## interstitial H near the interface of nitrided SiO2 on 4H-SiC(11-20), 5.5 Å into the amorphous SiO2 from interface 1, bonded to 1 O at charge +1, bonded to 1 Si at charge -1, Fermi level at the VBM of 4H-SiC, against H2 molecules
HSE06 results
remark: one site in one model; not checked against measurements
formation energy (charge 0): 2.27 eV

## amorphous SiO2 with 4.1 OH per nm², C atom (in a molecule with no bond to the surface; bonded to H and 2 C; one of 5 alike) of intact adsorbed SiPh(OMe)3, coverage 0.69 per nm²
r²SCAN ΔSCF on r²SCAN+rVV10 geometries results
remark: not checked against measurements; one small patch, and a learned potential made the glass; the surface is metastable, as it has a lower form
core-level C 1s binding-energy shift (relative to C bonded to H and 2 C in gaseous SiPh(OMe)3, 1.39 and 1.39 Å from its heavy neighbours): -0.56 eV
initial-state part of the C 1s shift (relative to C bonded to H and 2 C in gaseous SiPh(OMe)3, 1.39 and 1.39 Å from its heavy neighbours): 0.24 eV
final-state (screening) part of the C 1s shift (relative to C bonded to H and 2 C in gaseous SiPh(OMe)3, 1.39 and 1.39 Å from its heavy neighbours): -0.80 eV

## bixbyite indium oxide in #206, (C(O) + V(O)) complex, charge 0, atom: In with 4 O at 2.09 to 2.31 Å and 1 C at 2.12 Å, 2.1 Å from the defect
r²SCAN ΔSCF results
remark: such values missed their lab check, which had only other elements
core-level In 3d binding-energy shift (relative to the same site in the perfect crystal): -0.38 eV
core-level In 3d binding-energy shift (relative to the mean over In's sites in the perfect crystal): -0.37 eV
initial-state part of the In 3d shift (relative to the same site in the perfect crystal): 0.01 eV
final-state (screening) part of the In 3d shift (relative to the same site in the perfect crystal): -0.39 eV

## MoH(CO)4⁻(g) → MoH(CO)3⁻(g) + CO(g)
ωB97M-V//ωB97X-D3(BJ) results
remark: not checked against measurements
dissociation energy at 0 K: 1.41 eV